First-principles data

Formula & System & Method & Remark & Result \\
\hline
InGaZnO$_{4}$ in the amorphous state & In atom (bonded to 5 O; to 4 O without the defect; 2.40 Å from the defect) at interstitial H (charge +1; as a hydroxyl; nearest metals In at 2.4 Å, In at 2.7 Å, Zn at 2.8 Å, Ga at 2.8 Å and In at 2.9 Å) & r²SCAN & such values missed their lab check, which had only other elements; a learned potential made the glass & ¹¹⁵In quadrupole coupling C_Q (eQV_zz/h) -187 MHz; EFG asymmetry parameter η 0.23 \\
W at the [1$\bar{2}$10](10$\bar{1}$2) STGB in hcp Ru (tilt axis [1$\bar{2}$10], boundary plane (10$\bar{1}$2)) & Γ = 1/0.69 atoms/nm² & RPBE & only its sign in r2SCAN was checked against measurements & Δ(2γ_int) per solute atom in the Rice-Wang model, solute at its most stable site on either fracture surface (negative = embrittling) -0.16 eV \\